Calculated properties

At the PBE0 level, a F–Mg defect pair (Fᵢ–Mg_In) in bixbyite indium oxide [No. 206] (remark: Mg_In–F_i can rearrange into a lower defect) shows a transition level above valence band (-1/-2) of 2.08 eV.
At the r2SCAN with HSE06 band edges level, antisite Sc on the W sublattice in ScWN₃ (scandium tungsten nitride) [No. 11] (remark: further charges may be stable) shows a transition level above valence band (+3/+2) of 0.77 eV, a transition level below conduction band (+3/+2) of 1.82 eV, a transition level above valence band (+2/+1) of 1.33 eV, a transition level below conduction band (+2/+1) of 1.26 eV, a transition level above valence band (+1/-3) of 1.60 eV and a transition level below conduction band (+1/-3) of 0.99 eV.
At the HSE level, a Mg-site vacancy in MgHf₂O₅ (magnesium hafnium oxide) [No. 63] shows a transition level above valence band (-1/-2) of 1.76 eV and a transition level below conduction band (-1/-2) of 4.69 eV.
At the HSE level, H in an interstitial position in stannite Ag₂CdGeSe₄ shows a transition level above valence band (+1/0) of 0.86 eV and a transition level below conduction band (+1/0) of 0.01 eV.